Calculated properties

SrEu4Ag5 (space group P4/mmm); DFT (r2SCAN); bulk modulus 37 GPa
SnTiSSe<sub>3</sub> (space group Pm, monoclinic); r2SCAN+rVV10; bulk modulus 32 GPa
Na2MgSnS4 (space group I-42m); DFT (r2SCAN); bulk modulus 32 GPa
Sc2Co3Ga (space group R-3m); MACE-MPA-0 (machine-learned potential); bulk modulus 124 GPa
SiGe (space group P3m1); DFT (LDA); bulk modulus 86 GPa
Ag<sub>3</sub>TeS<sub>3</sub>F (space group R3m, rhombohedral); DFT (r2SCAN); bulk modulus 41 GPa
CsAsCl6 (space group F-43m), on the lattice of CsVCl6; hybrid DFT (HSE06); bulk modulus 5 GPa
MgAl<sub>2</sub>Te<sub>4</sub> (space group Ama2, orthorhombic); DFT (r2SCAN); bulk modulus 30 GPa
ZrAgAl (space group P-62m, hexagonal); hybrid DFT (HSE06); bulk modulus 119 GPa
Ba<sub>2</sub>VInAl<sub>2</sub>S<sub>8</sub> (space group P-42m, tetragonal), using the Sr<sub>2</sub>VInAl<sub>2</sub>S<sub>8</sub> cell parameters; PET-OMat-S (machine-learned potential); bulk modulus 43 GPa
AsSeCl (space group P2<sub>1</sub>/m, monoclinic); r2SCAN+D3(BJ); bulk modulus 24 GPa
HfMn2P2 (space group I4/mmm); DFT-PBEsol; bulk modulus 223 GPa
Gd<sub>2</sub>Au<sub>2</sub>In (space group P4/mbm, tetragonal); PET-OMat-S (machine-learned potential); bulk modulus 69 GPa
Sr<sub>3</sub>CaO<sub>4</sub> (space group Cmmm, orthorhombic); DFT (r2SCAN); bulk modulus 98 GPa
NaLiInGaS4 (space group C2); MACE-MPA-0 (machine-learned potential); bulk modulus 35 GPa
CdMg<sub>5</sub>S<sub>6</sub> (space group P3m1, trigonal); DFT (r2SCAN); bulk modulus 61 GPa
MnPd<sub>6</sub>In (space group Cmcm, orthorhombic); MACE-MPA-0 (machine-learned potential); bulk modulus 136 GPa
AgGa<sub>2</sub>S<sub>3</sub>Cl (space group Cm, monoclinic); PET-MAD-S 1.6 (machine-learned potential); bulk modulus 33 GPa
MgCd3Zn2O6 (space group Cm); MACE-MPA-0 (machine-learned potential); bulk modulus 101 GPa
ScCd<sub>2</sub>Zn (space group Fm-3m, cubic); DFT (r2SCAN); bulk modulus 77 GPa
LaAuZnBi2 (space group P3m1); PET-OMat-S (machine-learned potential); bulk modulus 41 GPa
Cd<sub>3</sub>Y<sub>3</sub>RhCuZn (space group P-62c, hexagonal); MACE-MPA-0 (machine-learned potential); bulk modulus 71 GPa
Ti<sub>4</sub>Cu<sub>3</sub> (space group I4/mmm, tetragonal); EAM (force field); bulk modulus 108 GPa
calcium pyroniobate (space group C2/m, monoclinic); MACE-MPA-0 (machine-learned potential); bulk modulus 76 GPa